With HSE06, we obtain for KAuC2 (space group P4/mmm) a mean atomic volume of 24 Å³ per atom.
With PBEsol, we obtain for Ir3Na3Se5S (space group Cm, #8) a formation energy per atom of -0.6 eV atom⁻¹.
Calculations on Zr3C2Si (space group P6_3/mmc, #194) with r2SCAN yield a phonon-induced electrical resistivity parallel to the basal plane at 300 K of 28.80 uOhm cm, a c-axis resistivity due to electron-phonon scattering at 300 K of 34.19 uOhm cm, an electron-phonon coupling strength λ of 0.560 and an electron MFP at 300 K of 5.944 nm.
With WC, we obtain for NiPt2Co (space group P2/m, #10) a density of states within about 0.2 eV of the Fermi energy of 1.288 states/eV per atom, a Fermi velocity averaged over the Fermi surface of 2.900 10⁵ m/s, a spin polarisation in the vicinity of the Fermi level of -69.32 % and a maximum local spin moment of 1.948 Bohr magnetons.
Calculations on VClBr3 (space group Pmn2_1, #31) (at 3 GPa) with rVV10 yield a lowest ω_opt(Γ) (< 0 if imaginary) of 39.49 cm^-1.
With r2SCAN+SOC, we obtain for AlCaSi (space group I4_1md, #109) a density of states within about 0.2 eV of the Fermi energy of 0.336 states/eV per atom.
With HSE06, we obtain for AuBa2O2Cl (space group R-3m, #166) (+1% biaxial strain in the (11-20) plane) a theoretical band gap of 3.6 eV.
With r2SCAN+SOC, we obtain for Zn2C (space group P6_3/mmc, #194) a formation energy per atom of 0.9 eV atom⁻¹.
With HSE06, we obtain for AgPt3Ru2 (space group P4/mmm, #123) (on the lattice of Ru2Ni3Ag) a density of states within about 0.2 eV of the Fermi energy of 0.713 states/eV per atom.
Calculations on Mg6S2Te3Se (space group Cm, #8) with EV93 yield a conduction-band effective mass of 0.28 m_0.
Calculations on PbTl2I4 (space group C2/m, #12) with HSE06 yield a density of 5.915 g/cm^3, an avg. NN distance rNN of 3.305 Å, a cell length a of 15.86 Å, a lattice constant b of 4.641 Å, a length of lattice vector c of 10.05 Å and a conventional unit cell angle β of 121.5 deg.
Calculations on calcium nitride (space group P6_3/mmc, #194) with MACE-MPA-0 (machine-learned potential) yield a formation energy per atom of -0.7 eV atom⁻¹. Measurements on Ca3N2 (Ia-3) find a formation enthalpy of -105 kcal/mol (298 K).